Simulation summary

Calculations on CoAuCuBi3 (P-3m1) with r2SCAN yield a formation energy of 0.2 eV per atom.
Calculations on BaSr2CaMg4Co4Cd8 (I4/mmm) with r2SCAN yield a formation energy of 0.1 eV per atom.
With MACE-MPA-0 (machine-learned potential), we obtain for HRhS2 (Pmn21) (remark: doubtful: it includes the strain energy of another functional's geometry) a formation energy of -0.3 eV per atom.
Calculations on Ba2SrY3Ag3Sn3 (Imm2) with OFR2 (remark: doubtful: it includes the strain energy of another functional's geometry) yield a formation energy of -0.4 eV per atom.
Calculations on antiperovskite Li3SeH with PBEsol yield a formation energy of -0.9 eV per atom.
Calculations on Ni3Al5 (C2/m) with PET-OMat-S (machine-learned potential) yield a formation energy of -0.4 eV per atom.
Calculations on Cd2HgZnSe4 (Ima2) with PET-OMat-S (machine-learned potential) yield a formation energy of -0.5 eV per atom.
With PBEsol, we obtain for Li2HgGeS3Se (Cm) a formation energy of -0.7 eV per atom.